Calculated properties

silica (space group Ima2), neutral O vacancy (site 3 of 3), 36-site supercell, μ_Si at the Si-rich limit / PET-OMat-S (machine-learned potential) / ΔEf: 1.0 eV
VTiSi2 (space group Pmmm), neutral antisite Ti on the vanadium sublattice, 32-atom host supercell, chemical potentials taken from the elemental phases / r2SCAN meta-GGA / ΔEf: -0.4 eV
B3 aluminum phosphide, neutral native Al interstitial, 54-site supercell, μ_Al at the Al-rich limit / DFT-LDA / ΔEf: 3.3 eV
silver, neutral C interstitial, 27-atom host supercell, chemical potentials taken from the elemental phases / PET-OMat-S (machine-learned potential) / ΔEf: 3.8 eV
InGaAsSb (space group R3m), neutral antisite Sb on the Ga sublattice, 52-atom host supercell, chemical potentials taken from the elemental phases / DFT-LDA / ΔEf: 1.1 eV
Ga2SeS, neutral S vacancy in a sheet, 36-atom host supercell, chemical potentials taken from the elemental phases / DFT (PBE) / ΔEf: 3.0 eV
epsilon-indium monoselenide (space group P-6m2), neutral In vacancy (site 2 of 2), 32-site supercell, μ_Se at the Se-rich limit / PBE+D3(BJ) / ΔEf: 1.6 eV
L12 LaPd3 (space group Pm-3m), neutral native Pd interstitial, 32-site supercell, μ_Pd at the Pd-rich limit / SCAN (remark: doubtful: it includes the strain energy of another functional's geometry) / ΔEf: -0.4 eV
hexagonal InGaO3 (space group P63/mmc), neutral In vacancy, 30-atom cell, from the pure elements / MACE-MPA-0 (machine-learned potential) / ΔEf: 7.9 eV
BSbO4 (space group I-4), neutral Sb vacancy, 24-atom cell, from the pure elements / DFT-LDA (remark: doubtful: it includes the strain energy of another functional's geometry) / ΔEf: 12.0 eV
WMoSe2Te2 (space group P3m1), neutral antisite W on the Mo sublattice, 24-atom host supercell, chemical potentials taken from the elemental phases / DFT-LDA (remark: doubtful: it includes the strain energy of another functional's geometry) / ΔEf: 0.5 eV
zirconium silicon telluride (space group P4/nmm), neutral native Te interstitial, 24-atom host supercell, chemical potentials taken from the elemental phases / optB88-vdW (remark: doubtful: it includes the strain energy of another functional's geometry) / ΔEf: 6.0 eV
Nb2W2S7Se (space group P3m1), neutral antisite W on the Nb sublattice (next to 6 S), 36-atom host supercell, chemical potentials taken from the elemental phases / DFT-LDA (remark: doubtful: it includes the strain energy of another functional's geometry) / ΔEf: 0.7 eV
scandium nitride (space group I4/mmm), neutral H interstitial, in-plane strain: +1.6% biaxial, plane: (001), cell size: 32 atoms, μ_N at the N-rich limit / DFT (PBEsol) / ΔEf: 0.6 eV
In6N2As3Sb (space group P3m1), neutral N vacancy (site 2 of 2), 36-atom host supercell, chemical potentials taken from the elemental phases / DFT-LDA / ΔEf: -0.4 eV
MoReS4, neutral S vacancy (next to 1 Mo and 2 Re) in a sheet, 36-atom host supercell, chemical potentials taken from the elemental phases / PET-OMat-S (machine-learned potential) / ΔEf: 1.1 eV